First-principles data

Compound  Space group  Functional  Result
Mn3SiO4F2  Pnma  r2SCAN+U  band gap pressure coefficient 3.1 meV/GPa; theoretical band-gap deformation potential dE_g/d ln V -0.36 eV; theoretical a_V (lowest direct gap) -0.36 eV; fractional change in magnetic moment per fractional change in volume 0.07; bulk modulus 117 GPa
α-CaAlF5  -  DFT (r2SCAN)  band gap pressure coefficient 66.1 meV/GPa; theoretical band-gap deformation potential dE_g/d ln V -5.59 eV; theoretical a_V (lowest direct gap) -5.59 eV; bulk modulus 84.7 GPa
Ba2Ru3O8  C2/m  DFT (r2SCAN)  band gap pressure coefficient -5.4 meV/GPa; theoretical band-gap deformation potential dE_g/d ln V 0.61 eV; theoretical a_V (lowest direct gap) 0.50 eV; fractional change in magnetic moment per fractional change in volume 0.54; bulk modulus 114 GPa
MgMnCr4Se8  F-43m  DFT (r2SCAN)  band gap pressure coefficient 14.1 meV/GPa; theoretical band-gap deformation potential dE_g/d ln V -1.03 eV; theoretical a_V (lowest direct gap) -1.32 eV; fractional change in magnetic moment per fractional change in volume 0.35; bulk modulus 73.2 GPa
K2Ta4O11  R-3c  DFT (r2SCAN)  band gap pressure coefficient 18.6 meV/GPa; theoretical band-gap deformation potential dE_g/d ln V -3.50 eV; theoretical a_V (lowest direct gap) -3.58 eV; bulk modulus 189 GPa
C22H24N2O8  P-1  r2SCAN+rVV10  band gap pressure coefficient -104 meV/GPa; theoretical band-gap deformation potential dE_g/d ln V 1.25 eV; theoretical a_V (lowest direct gap) 1.26 eV; bulk modulus 12.0 GPa
C13H12S2  P2_12_12  r2SCAN+rVV10  band gap pressure coefficient -99.8 meV/GPa; theoretical band-gap deformation potential dE_g/d ln V 1.15 eV; theoretical a_V (lowest direct gap) 0.95 eV; bulk modulus 11.5 GPa
Ba2TiVS6  P-3m1  DFT (r2SCAN)  band gap pressure coefficient -17.1 meV/GPa; theoretical band-gap deformation potential dE_g/d ln V 0.86 eV; theoretical a_V (lowest direct gap) 0.76 eV; fractional change in magnetic moment per fractional change in volume 1.17; bulk modulus 50.1 GPa
ordered Ga0.5Al0.5P  P-4m2  DFT (r2SCAN)  band gap pressure coefficient -18.4 meV/GPa; theoretical band-gap deformation potential dE_g/d ln V 1.64 eV; theoretical a_V (lowest direct gap) 1.74 eV; bulk modulus 89.1 GPa
NH4Co(HCO2)Cl2  C2/c  r2SCAN+U+rVV10  band gap pressure coefficient -47.5 meV/GPa; theoretical band-gap deformation potential dE_g/d ln V 0.97 eV; theoretical a_V (lowest direct gap) 1.08 eV; fractional change in magnetic moment per fractional change in volume 0.01; bulk modulus 20.4 GPa
MgGeN2  I-42d  DFT (r2SCAN)  band gap pressure coefficient 42.9 meV/GPa; theoretical band-gap deformation potential dE_g/d ln V -7.01 eV; theoretical a_V (lowest direct gap) -7.01 eV; bulk modulus 163 GPa
Ba3Cr2ZrO9  C2  r2SCAN+U  band gap pressure coefficient -6.4 meV/GPa; theoretical band-gap deformation potential dE_g/d ln V 0.96 eV; theoretical a_V (lowest direct gap) 0.92 eV; fractional change in magnetic moment per fractional change in volume 0.43; bulk modulus 151 GPa
PdP2O6  Pmna  DFT (r2SCAN)  band gap pressure coefficient 22.9 meV/GPa; theoretical band-gap deformation potential dE_g/d ln V -0.64 eV; theoretical a_V (lowest direct gap) -1.19 eV; bulk modulus 28.0 GPa
LaRhTe  F-43m  r2SCAN+rVV10  band gap pressure coefficient 0.5 meV/GPa; theoretical band-gap deformation potential dE_g/d ln V -0.05 eV; bulk modulus 96.7 GPa
Au3NbTe2Se2  Cmm2  r2SCAN+rVV10  band gap pressure coefficient 65.0 meV/GPa; theoretical band-gap deformation potential dE_g/d ln V -2.30 eV; theoretical a_V (lowest direct gap) 0.25 eV; bulk modulus 35.4 GPa
KPO2F2  Pnma  DFT (r2SCAN)  band gap pressure coefficient 156 meV/GPa; theoretical band-gap deformation potential dE_g/d ln V -2.68 eV; theoretical a_V (lowest direct gap) -2.45 eV; bulk modulus 17.2 GPa